First-principles data

According to PET-OMat-S (machine-learned potential), Ni3Sb (space group P6_3/mmc) has a heat of formation of -0.13 eV per atom. In experiments on Ni3Sb (δ, Pmmn), the formation enthalpy is -75.3 kJ/mol.

According to r2SCAN+D3(BJ), NaKS (space group P4/nmm) (remark: doubtful: it includes the strain energy of another functional's geometry) has a heat of formation of -1.13 eV per atom.

At the SCAN level, MgPd2Sn (space group Fm-3m) (remark: doubtful: it includes the strain energy of another functional's geometry) shows a heat of formation of -0.69 eV per atom.

According to PBEsol, Ta3Cu2Al3 (space group P3m1) has a heat of formation of -0.01 eV per atom.

At the OFR2 level, CaZnO2 (space group P4/mmm) shows a heat of formation of -2.07 eV per atom.

At the SOGGA level, Ta3MoGe2C2 (space group P3m1) shows a heat of formation of -0.49 eV per atom.

According to PBEsol, LaNiRuSi2 (space group I-4m2) has a heat of formation of -0.83 eV per atom.

At the PBEsol level, Mn3ZnO4 (space group P-43m) (remark: not the ground state) shows a heat of formation of -1.21 eV per atom.

According to PET-OMAD-S (machine-learned potential), Mg2Ge4Te2SSe3 (space group Cm) has a heat of formation of -0.48 eV per atom.

At the PBEsol level, MnBeZn2O4 (space group I-42m) shows a heat of formation of -1.71 eV per atom.

According to WC, ZnInGaSe4 (space group I-4) has a heat of formation of -0.59 eV per atom.

According to HSE06, Be3Zn3Se5Te (space group P3m1) has a heat of formation of -0.77 eV per atom.

At the HSE06 level, ScPdAg (space group I4mm) shows a heat of formation of -0.69 eV per atom.

According to r²SCAN, TiNbCu2 (space group P4/mmm) has a heat of formation of 0.02 eV per atom.

At the r²SCAN level, Mo2CrS2Se4 (space group P3m1) (remark: not the ground state; doubtful: it includes the strain energy of another functional's geometry) shows a heat of formation of -0.67 eV per atom.

At the MS-B86bl level, orthorhombic Ag3Sn shows a heat of formation of -0.06 eV per atom. Measurements on it find a formation enthalpy of -16.7 kJ/mol (ε, 298 K, nominal composition Ag0.744Sn0.256, tin solution calorimetry).

According to PBEsol, Mg2AuN (space group R-3m) has a heat of formation of -0.60 eV per atom.

At the SevenNet-0 (machine-learned potential) level, Y2ZnTiO6 (space group R-3) shows a heat of formation of -2.96 eV per atom.

According to PBEsol, HfPdCuGa (space group F-43m) has a heat of formation of -0.52 eV per atom.

At the PBEsol level, InAl2GaPSb3 (space group Cm) shows a heat of formation of -0.14 eV per atom.

According to SG4, TiNbGeC (space group P6_3mc) has a heat of formation of -0.80 eV per atom.

At the LDA level, CoRh2Ir (space group I-4m2) (remark: doubtful: it includes the strain energy of another functional's geometry) shows a heat of formation of 0.06 eV per atom.

At the RPA@r2SCAN level, CsRbY2O4 (space group P-6m2) shows a heat of formation of -2.99 eV per atom.

At the PBEsol level, AuRhCuZn (space group F-43m) shows a heat of formation of -0.18 eV per atom.